First-principles data

| formula | system | method | remark | size of the quadrupole coupling C_Q of ¹¹⁵In (mean over 13 sites where that is In) [MHz] | size of the quadrupole coupling C_Q of ¹¹⁵In (lowest of 13 sites where that is In) [MHz] | size of the quadrupole coupling C_Q of ¹¹⁵In (highest of 13 sites where that is In) [MHz] | scatter (1σ) of the size of the quadrupole coupling C_Q of ¹¹⁵In (over 13 sites where that is In) [MHz] | size of the quadrupole coupling C_Q of ¹¹⁵In (mean over the 5 sites where it's bonded to 4 O and 1 H) [MHz] | size of the quadrupole coupling C_Q of ¹¹⁵In (mean over the 6 sites where it's bonded to 5 O and 1 H) [MHz] |
|---|---|---|---|---|---|---|---|---|---|
| a-InGaZnO4 | nearest metal to an H on metal at an O vacancy holding one H (charge -1; with two electrons trapped on metals) | r2SCAN | such values missed their lab check, which had only other elements; a learned potential made the glass; most sites may ionize in a larger cell; some sites include a lasting rearrangement of the glass; most sites are probably less stable than at charge +1 | 287 | 93 | 414 | 89 | 279 | 253 |